We ran r²SCAN + Landauer transport on the Σ75 (7-51)[11-2] symmetric tilt grain boundary in fcc Al (remark: this method missed its lab check) and found that its area-specific resistance is 0.365 fΩ m², its mean electron reflection probability is 33.5 % and its Landauer G/A is 0.9192 ×10¹⁵ S/m².
We ran LAK + Landauer transport on the (11-22)[1-100] symmetric tilt GB in hcp Ru (remark: the same calculation in r2SCAN missed its lab check) and found that its area-specific resistance is 0.393 fΩ m², its mean electron reflection probability is 39.8 % and its Landauer G/A is 1.013 ×10¹⁵ S/m².
We ran LAK + Landauer transport on the Σ67 (337)[1-10] symmetric tilt grain boundary in fcc Rh (remark: the same calculation in r2SCAN missed its lab check; a lower structure may exist) and found that its area-specific resistance is 0.289 fΩ m², its mean electron reflection probability is 40.6 % and its Landauer G/A is 1.404 ×10¹⁵ S/m².
When the Cu(111)/Ru(10-10) interface (fcc/hcp) (written bottom/top, 10:5 surface unit cells matched, mismatch strain up to 1.8%, each crystal twisted by 19° from the previous one (close-packed rows)) is calculated with PBEsol + Landauer transport (remark: the same calculation in r2SCAN missed its lab check; an idealized interface), the area-specific resistance is 1.05 fΩ m², the 1 − T̄ for electrons incident from the lower Cu (T̄ = mean transmission probability) is 51.2 %, the mean electron reflectivity seen from the upper Ru is 62.0 % and the Landauer G/A is 0.5412 ×10¹⁵ S/m².
When the Σ51 (117)[1-10] symmetric tilt grain boundary in fluorite NiSi2 is calculated with PBEsol + Landauer transport (remark: the same calculation in r2SCAN missed its lab check on pure metals' clean boundaries; a lower structure may exist; may depend on the cell's size), the area-specific resistance is 4.79 fΩ m², the mean electron reflection probability is 72.7 % and the Landauer G/A is 0.1518 ×10¹⁵ S/m².
When the (11-22) twin boundary in WC-type TaN is calculated with PBEsol with spin–orbit coupling + Landauer transport (remark: the same calculation in r2SCAN missed its lab check on pure metals' clean boundaries; sensitive to the cell, as the crystal has few channels; may not be converged), the area-specific resistance is 151 fΩ m², the mean electron reflection probability is 71.0 % and the Landauer G/A is 0.004708 ×10¹⁵ S/m².
When the Σ79 (10 7 3)[-111] symmetric tilt grain boundary in bcc Mo is calculated with PBEsol + Landauer transport (remark: the same calculation in r2SCAN missed its lab check), the area-specific resistance is 0.752 fΩ m², the mean electron reflection probability is 48.0 % and the Landauer G/A is 0.6392 ×10¹⁵ S/m².
We ran PBEsol with spin–orbit coupling + Landauer transport on the (10-12)[1-210] symmetric tilt GB in hcp Re (remark: the same calculation in r2SCAN missed its lab check) and found that its area-specific resistance is 0.813 fΩ m², its mean electron reflection probability is 44.7 % and its Landauer G/A is 0.5496 ×10¹⁵ S/m².
When the Os/Cu interphase boundary with (0001)_hcp and (111)_fcc contact planes (written bottom/top, 13:16 surface unit cells matched, mismatch strain up to 1.2%, each crystal twisted by 14° from the previous one (close-packed rows)) is calculated with r²SCAN + Landauer transport (remark: this method missed its lab check; an idealized interface), the area-specific resistance is 1.41 fΩ m², the 1 − T̄ for electrons incident from the lower Os (T̄ = mean transmission probability) is 68.2 %, the mean electron reflectivity seen from the upper Cu is 59.4 % and the Landauer G/A is 0.4530 ×10¹⁵ S/m².
When the sigma 13 symmetric [001] tilt grain boundary on the (320) plane of face-centred cubic Ag is calculated with r²SCAN + Landauer transport (remark: this method missed its lab check), the area-specific resistance is 0.117 fΩ m², the mean electron reflection probability is 9.54 % and the Landauer G/A is 0.8138 ×10¹⁵ S/m².
We ran PBEsol + Landauer transport on the Σ3 (55-1)/(117)[1-10] asymmetric tilt grain boundary in rock-salt ZrN (remark: the same calculation in r2SCAN missed its lab check on pure metals' clean boundaries; may include another fault beside the boundary; a lower structure may exist) and found that its area-specific resistance is 1.88 fΩ m², its electron reflection coefficient R (mean), (55-1) side incidence is 68.5 %, its electron reflection coefficient R (mean), (117) side incidence is 66.4 % and its Landauer G/A is 0.3588 ×10¹⁵ S/m².
When Si substituting for Mo at the asymmetric 60° grain boundary (-9 3 4)/(-5 -1 20) in C11b MoSi2 (antisites at 3.32 at./nm² in the lowest-energy distribution found) is calculated with r²SCAN + Landauer transport (remark: this method missed its lab check on pure metals' clean boundaries; a lower structure may exist; sensitive to the cell, as the crystal has few channels), the area-specific resistance is 28.4 fΩ m², the electron reflection coefficient R (mean), (-9 3 4) side incidence is 76.5 %, the electron reflection coefficient R (mean), (-5 -1 20) side incidence is 80.0 % and the Landauer G/A is 0.02760 ×10¹⁵ S/m².
When the bcc Mo(110) / 3 atomic planes of N-terminated rock-salt TiN(111) / bcc W(110) junction (bottom-up, matched 10:9:10 in-plane cells, ≤ 1.1% lattice strain, aligned close-packed directions) is calculated with r²SCAN + Landauer transport (remark: this method missed its lab check on sharp joins of pure metals; an idealized interface), the area-specific resistance is 2.55 fΩ m², the 1 − T̄ for electrons incident from the lower Mo (T̄ = mean transmission probability) is 75.6 %, the mean electron reflectivity seen from the upper W is 66.0 % and the Landauer G/A is 0.2779 ×10¹⁵ S/m².
When the L1_2 Al3Sc(111)/N/L1_2 Al3Sc(111) junction with 8.1 N atoms/nm² (bottom-to-top order, close-packed directions parallel, both leads aligned) is calculated with r²SCAN + Landauer transport (remark: this method missed its lab check on sharp joins of pure metals; an idealized interface; a lower structure may exist), the area-specific resistance is 2.47 fΩ m², the mean electron reflection probability is 57.1 % and the Landauer G/A is 0.2315 ×10¹⁵ S/m².
We ran r²SCAN + Landauer transport on the asymmetric 48.6° grain boundary (2 -5 0)/(-14 -1 8) (Σ87) in CsCl-type NiAl (remark: this method missed its lab check on pure metals' clean boundaries) and found that its area-specific resistance is 0.714 fΩ m², its electron reflection coefficient R (mean), (2 -5 0) side incidence is 41.6 %, its electron reflection coefficient R (mean), (-14 -1 8) side incidence is 42.4 % and its Landauer G/A is 0.5880 ×10¹⁵ S/m².
We ran PBEsol + Landauer transport on the fcc Cu(111) / 7.5 O atoms per nm² / fcc Cu(111) junction (listed from the bottom up, close-packed rows parallel, the two leads aligned) (remark: the same calculation in r2SCAN missed its lab check on sharp joins of pure metals; an idealized interface) and found that its area-specific resistance is 1.19 fΩ m², its mean electron reflection probability is 57.0 % and its Landauer G/A is 0.4788 ×10¹⁵ S/m².
We ran LAK + Landauer transport on the fcc Cu(111) / fluorite AuAl2(110) junction (listed from the bottom up, matched at 14:3 surface cells, strained by up to 1.5%, each crystal's close-packed rows turned from the last one's by 4°) (remark: the same calculation in r2SCAN missed its lab check on sharp joins of pure metals; an idealized interface) and found that its area-specific resistance is 0.659 fΩ m², its 1 − T̄ for electrons incident from the lower Cu (T̄ = mean transmission probability) is 50.6 %, its average electron reflection probability on incidence from the upper AuAl2 is 22.2 % and its Landauer G/A is 0.5522 ×10¹⁵ S/m².
When the hcp Ru(0001) / 7.3 Cl atoms per nm² / CsCl-type NiAl(110) junction (bottom-up, matched 13:7 in-plane cells, ≤ 1.1% lattice strain, aligned close-packed directions) is calculated with r²SCAN + Landauer transport (remark: this method missed its lab check on sharp joins of pure metals; an idealized interface; a lower structure may exist), the area-specific resistance is 2.47 fΩ m², the 1 − T̄ for electrons incident from the lower Ru (T̄ = mean transmission probability) is 81.8 %, the average electron reflection probability on incidence from the upper NiAl is 70.1 % and the Landauer G/A is 0.3078 ×10¹⁵ S/m².
We ran PBEsol + Landauer transport on the asymmetric 32° grain boundary (-3 -2 3)/(-1 -3 8) in θ-CuAl2 (remark: the same calculation in r2SCAN missed its lab check on pure metals' clean boundaries) and found that its area-specific resistance is 0.899 fΩ m², its electron reflection coefficient R (mean), (-3 -2 3) side incidence is 46.1 %, its electron reflection coefficient R (mean), (-1 -3 8) side incidence is 50.8 % and its Landauer G/A is 0.5392 ×10¹⁵ S/m².
When the junction of hcp titanium with hcp ruthenium, both (0001)-oriented (most stable of 3 small samples, stacked bottom to top, 13:16 surface unit cells, max. strain 1.1%, 14° twist between close-packed directions, the two interfacial planes randomly intermixed (~50% of atoms exchanged)) is calculated with PBEsol + Landauer transport (remark: the same calculation in r2SCAN missed its lab check on sharp joins of pure metals; the mixing is imposed, and needn't be stable; may not be converged), the area-specific resistance is 2.16 fΩ m², the 1 − T̄ for electrons incident from the lower Ti (T̄ = mean transmission probability) is 53.9 %, the mean electron reflectivity seen from the upper Ru is 81.5 % and the Landauer G/A is 0.3128 ×10¹⁵ S/m².
When the Σ3 (111)[1-10] symmetric tilt grain boundary in bcc W is calculated with PBEsol + Landauer transport (remark: the same calculation in r2SCAN missed its lab check), the area-specific resistance is 1.41 fΩ m², the mean electron reflection probability is 56.7 % and the Landauer G/A is 0.4027 ×10¹⁵ S/m².
When the bcc W(110) / about 10 Å of melt-quenched Ti3SiN4 / bcc W(110) junction (the lowest in energy of 3 small samples, listed from the bottom up, close-packed rows parallel) is calculated with PBEsol with spin–orbit coupling + Landauer transport (remark: the same calculation in r2SCAN missed its lab check on sharp joins of pure metals; a learned potential made the glass), the area-specific resistance is 7.33 fΩ m², the mean electron reflection probability is 84.5 % and the Landauer G/A is 0.1152 ×10¹⁵ S/m².
We ran r²SCAN + Landauer transport on the Σ5 (210)[001] symmetric tilt grain boundary in fluorite CoSi2 (remark: this method missed its lab check on pure metals' clean boundaries; a lower structure may exist) and found that its area-specific resistance is 4.65 fΩ m², its mean electron reflection probability is 78.8 % and its Landauer G/A is 0.1693 ×10¹⁵ S/m².
When the Ir/TiN/Ir trilayer of fcc Ir(111) and rock-salt TiN(001), the TiN being 6 atomic planes thick (films in order from the bottom, supercell of 16/11/16 surface cells, strained ≤ 2.4% to match, close-packed rows of each film at 4° then 4° to those of the film below, lower and upper leads as twin variants) is calculated with LAK + Landauer transport (remark: the same calculation in r2SCAN missed its lab check on sharp joins of pure metals; an idealized interface), the area-specific resistance is 7.25 fΩ m², the mean electron reflection probability is 93.1 % and the Landauer G/A is 0.1285 ×10¹⁵ S/m².
We ran PBEsol + Landauer transport on the C40-NbSi2(0001)/O (3.3 nm⁻²)/C40-NbSi2(0001) structure (stack given from the bottom upwards, close-packed rows aligned) (remark: the same calculation in r2SCAN missed its lab check on sharp joins of pure metals; an idealized interface; a lower structure may exist) and found that its area-specific resistance is 2.05 fΩ m², its mean electron reflection probability is 42.3 % and its Landauer G/A is 0.2058 ×10¹⁵ S/m².
We ran LAK + Landauer transport on the bcc Mo(110) / Al-terminated θ-CuAl2(110) junction (listed from the bottom up, matched at 15:5 surface cells, strained by up to 2.8%, each crystal's close-packed rows turned from the last one's by 2°) (remark: the same calculation in r2SCAN missed its lab check on sharp joins of pure metals; an idealized interface; may not be converged) and found that its area-specific resistance is 1.39 fΩ m², its 1 − T̄ for electrons incident from the lower Mo (T̄ = mean transmission probability) is 63.3 %, its average electron reflection probability on incidence from the upper CuAl2 is 51.4 % and its Landauer G/A is 0.4141 ×10¹⁵ S/m².
We ran PBEsol + Landauer transport on the (20-21) twin boundary in WC-type MoP (remark: the same calculation in r2SCAN missed its lab check on pure metals' clean boundaries) and found that its area-specific resistance is 1.63 fΩ m², its mean electron reflection probability is 51.5 % and its Landauer G/A is 0.3163 ×10¹⁵ S/m².
We ran PBEsol with spin–orbit coupling + Landauer transport on the WSi2–TaN–WSi2 sandwich (electrodes: C11b (110), interlayer: N-terminated NaCl-structure (111), 7 atomic planes) (layers named in order from the bottom, domain matching 3:7:3 in surface cells, strain within 3.4%, close-packed rows offset in azimuth by 19° then 19° relative to the preceding layer) (remark: the same calculation in r2SCAN missed its lab check on sharp joins of pure metals; an idealized interface; a layer is distorted or partly rebuilt; sensitive to the cell, as the crystal has few channels; a lower structure may exist) and found that its area-specific resistance is 30.4 fΩ m², its mean electron reflection probability is 80.5 % and its Landauer G/A is 0.02650 ×10¹⁵ S/m².
We ran PBEsol + Landauer transport on the C40-TaSi2(0001)/Cl (6.7 nm⁻²)/C40-TaSi2(0001) structure (stack given from the bottom upwards, close-packed rows aligned) (remark: the same calculation in r2SCAN missed its lab check on sharp joins of pure metals; an idealized interface) and found that its area-specific resistance is 9.41 fΩ m², its mean electron reflection probability is 76.6 % and its Landauer G/A is 0.08138 ×10¹⁵ S/m².
When the metal stack of fcc Ir(111), 7 atomic planes of hexagonal close-packed Ti(0001), and fcc Ir(111) (films in order from the bottom, supercell of 16/13/16 surface cells, strained ≤ 1.8% to match, close-packed rows of each film at 14° then 14° to those of the film below, lower and upper leads as twin variants) is calculated with r²SCAN + Landauer transport (remark: this method missed its lab check on sharp joins of pure metals; an idealized interface), the area-specific resistance is 3.97 fΩ m², the mean electron reflection probability is 88.3 % and the Landauer G/A is 0.2223 ×10¹⁵ S/m².
We ran r²SCAN + Landauer transport on the 67° asymmetrical (-4 7 -1)//(1 -6 13) boundary in C11b-structured WSi2 (remark: this method missed its lab check on pure metals' clean boundaries; sensitive to the cell, as the crystal has few channels) and found that its area-specific resistance is 53.7 fΩ m², its electron reflection coefficient R (mean), (-4 7 -1) side incidence is 87.6 %, its electron reflection coefficient R (mean), (1 -6 13) side incidence is 89.4 % and its Landauer G/A is 0.01650 ×10¹⁵ S/m².
When the CsCl-type RuAl(110) / 4 atomic planes of hcp Ru(0001) / CsCl-type RuAl(110) junction (bottom-up, matched 5:10:5 in-plane cells, ≤ 3.2% lattice strain, aligned close-packed directions) is calculated with PBEsol + Landauer transport (remark: the same calculation in r2SCAN missed its lab check on sharp joins of pure metals; an idealized interface), the area-specific resistance is 2.00 fΩ m², the mean electron reflection probability is 73.2 % and the Landauer G/A is 0.3665 ×10¹⁵ S/m².